DFT results

r2SCAN run on CN3Ti4 (space group R-3m) finished: mean atomic volume = 9.6 Å3/atom
HSE06 run on ZnGa2Al2As4S (space group R3m) finished: mean atomic volume = 22.4 Å3/atom
r2SCAN+U+rVV10 run on Ni3O5Sn (space group P-1) finished: mean atomic volume = 10.1 Å3/atom
r2SCAN+rVV10 run on LaNi2Te5Y (space group Cmcm) finished: mean atomic volume = 24.6 Å3/atom
r2SCAN run on Li5NbO4 (space group P1) finished: mean atomic volume = 8.9 Å3/atom
r2SCAN run on Fe2TaTi (space group Fm-3m) finished: mean atomic volume = 13.7 Å3/atom
r2SCAN run on Fe2Ga3Al5 (space group Pbcm) finished: mean atomic volume = 14.9 Å3/atom
r2SCAN run on C4CoTi3 (space group Cmmm) finished: mean atomic volume = 9.6 Å3/atom
r2SCAN run on IrRuSn6 (space group P-1) finished: mean atomic volume = 22.5 Å3/atom
r2SCAN+U run on Ni2O5Zn2 (space group C2/m) finished: mean atomic volume = 9.8 Å3/atom
r2SCAN+U run on Al2InO6Ti (space group Pna21) finished: mean atomic volume = 10.8 Å3/atom
HSE06 run on SrHgNb2O7 (space group Imma) finished: mean atomic volume = 13.2 Å3/atom
r2SCAN run on Ca3LaMnBi5 (space group P21/m) finished: mean atomic volume = 31.9 Å3/atom
r2SCAN run on Al6Ge (space group R-3) finished: mean atomic volume = 16.2 Å3/atom
HSE06 run on Cu2O7W2 (space group C2/m) finished: mean atomic volume = 13.5 Å3/atom
r2SCAN run on Al3Ga2O8 (space group C2/m) finished: mean atomic volume = 9.7 Å3/atom